Calculated properties

| Formula | Symmetry | System | Functional | Unit-cell edge length a [Å] | Unit cell dimension c [Å] | Mean distance between the dopant and its 13 nearest neighbours [Å] | Relative change in volume per atom [%] |
|---|---|---|---|---|---|---|---|
| uranium oxysulphide | P4/nmm | point defect Br_S, 1 in 8 | DFT-PBEsol | 3.762 | 6.694 | 3.072 | 2.264 |